{"compound": "tetragonal GdInAl2", "space_group": "P4/mmm", "method": "r²SCAN", "remark": "doubtful: it includes the strain energy of another functional's geometry", "ΔE_f [eV per atom]": -0.39}
{"compound": "MgPb2SnSe2S2", "space_group": "P21/m", "system": "2 + 2 superlattice", "method": "LDA", "remark": "doubtful: it includes the strain energy of another functional's geometry", "ΔE_f [eV per atom]": -0.79}
{"compound": "HfSSe", "system": "sheet, two layers, parallel, Se over S", "method": "LDA", "remark": "doubtful", "electron affinity χ [eV]": 5.32}
{"compound": "orthorhombic Nb5Cr", "space_group": "Cmmm", "method": "r²SCAN", "volume per atom [Å3/atom]": 16.9}